Compound & Case & Functional & Remark & ⁶⁹Ga Fermi-contact hyperfine constant [MHz] & ⁶⁹Ga hyperfine tensor principal component with the smallest absolute value [MHz] & ⁶⁹Ga HFC tensor principal value of intermediate magnitude [MHz] & Principal value of A(⁶⁹Ga) with the largest magnitude [MHz] \\
\hline
amorphous Ga2O3 & Ga atom (neighbours O at 1.89, 1.93, 1.96, 1.96 and 2.00 Å; nearest metal Ga at 2.89 Å; 5.22 Å from the defect) at an O vacancy holding two H (charge +1; as one H on metal and a hydroxyl; the missing O was bonded to 3 Ga; nearest metals Ga at 2.0 Å, Ga at 2.2 Å, Ga at 2.6 Å, Ga at 2.7 Å and Ga at 2.9 Å) & HSE06 on r2SCAN geometries & not checked against measurements; a learned potential made the glass; this method's Ga and In couplings were 30 to 70% too small in two measured radicals; the isotropic part lacks core polarization; this form is never the stable one in HSE06 & 74.9 & 71.3 & 71.4 & 81.9 \\
low-density a-InGaZnO4 model with ρ = 5.53 g·cm⁻³ & Ga atom (neighbours O at 1.80, 1.81 and 1.85 Å; nearest metal In at 2.99 Å; 2.04 Å from the defect) at an O vacancy (charge +1; the missing O was bonded to 3 In and 1 Ga; nearest metals In at 1.8 Å, Ga at 2.0 Å, In at 2.5 Å, In at 2.6 Å and Zn at 3.2 Å) & LAK on r2SCAN geometries & not checked against measurements; a learned potential made the glass; the isotropic part lacks core polarization; this form is never the stable one in HSE06 & 606 & 556 & 559 & 702 \\
a-Ga-Zn-O (cation ratio Ga:Zn = 5:1) & Ga atom (neighbours O at 1.83, 1.85, 1.87 and 1.89 Å; nearest metal Ga at 3.07 Å; 4.64 Å from the defect) at an O vacancy (charge +1; the missing O was bonded to 3 Ga; nearest metals Ga at 1.8 Å, Ga at 1.9 Å, Ga at 2.5 Å, Zn at 3.1 Å and Ga at 3.4 Å) & r²SCAN & not checked against measurements; a learned potential made the glass; this method's Ga and In couplings were 30 to 70% too small in two measured radicals; the isotropic part lacks core polarization; this form is never the stable one in HSE06 & 61.4 & 58.3 & 58.4 & 67.5 \\